| Compound | Method | Remark | Decimal logarithm of the compensation charge density in cm⁻³ |
|---|---|---|---|
| 4H-SiC:Al ([Al] = 10^18.4 cm⁻³, growth temperature 1650 °C, anion share 1) | r2SCAN | an upper limit | 12 |